DFT results

| Crystal | Symmetry | Case | Theory | Result |
|---|---|---|---|---|
| Cu₃AlTe₄ | I-42m | - | r2SCAN meta-GGA | electronic density of states near the Fermi level (within about 0.4 eV) 0.559 states/eV per atom |
| Nb₃WTe₈ | - | nanosheet | GGA-PBEsol | electronic density of states near the Fermi level (within about 0.4 eV) 0.866 states/eV per atom |
| CsPd₂F₅ | C2/c | V(F)[0] defect (site 1 of 2), periodic cell with 32 atoms | rev-vdW-DF2 | electronic density of states near the Fermi level (within about 0.4 eV) 0.348 states/eV per atom |
| Sr₃Ca₃Zn₄Ga₂ | P3m1 | - | GGA-PBEsol | electronic density of states near the Fermi level (within about 0.4 eV) 0.616 states/eV per atom; mixing enthalpy with respect to P-3m1 Ca₃Zn₂Ga and P-3m1 Sr₃Zn₂Ga 11.96 meV per atom |